DFT results

## Pb$_{2}$PF (R$\bar{3}$m, rhombohedral)
PET-MAD-S 1.6 (machine-learned potential) results
heat of formation: -0.94 eV atom⁻¹

## beta-BeO, N dopant on an O site, x_N = 12.5%
PBE+D3 results
net spin magnetization integrated over the cell: 1 Bohr magnetons
largest local magnetic moment (spin contribution): 0.661 Bohr magnetons

## Mo$_{3}$B$_{2}$ (molybdenum boride) (P4/mbm, tetragonal), (100) slab, thickness t = 9.0 Å
DFT-LDA results
near-Fermi-level density of states (DOS, window half-width ≈ 0.2 eV): 0.483 states/eV per atom

## Si$_{5}$GeC$_{6}$ (P31m, trigonal)
PET-OMat-S (machine-learned potential) results
volume per atom: 10.8 Å^3/atom